Simulation summary

r2SCAN gives a neutral Mo vacancy (next to 1 S and 5 Se) in a sheet of Mo3S2Se4 (27-atom cell) (remark: doubtful) an E_vac − E_VBM of 5.23 eV.

LDA predicts that the (010) surface plane of Hg3S2Se (Cmc21) (10.9 Å thick film) has an E_vac − E_VBM of 5.60 eV.